DFT results

formula, system, theory, remark, ⁷⁵As A-tensor principal value closest to zero [MHz], ⁷⁵As principal hyperfine coupling constant of intermediate magnitude [MHz], arsenic-75 hyperfine tensor eigenvalue with the largest absolute value [MHz]
GaAs, "Si substitutional on As complexed with a Zn substitutional on Ga, charge -1, spin 1/2, about C3v symmetry, nucleus: As with 4 Ga at 2.45 to 2.48 Å, 3.95 Å from the atom with the most spin, mean of 3 alike", HSE, the isotropic part lacks core polarization; in a test radical the isotropic part was over 25% off the all-electron value, 20.6, 21.5, 68.4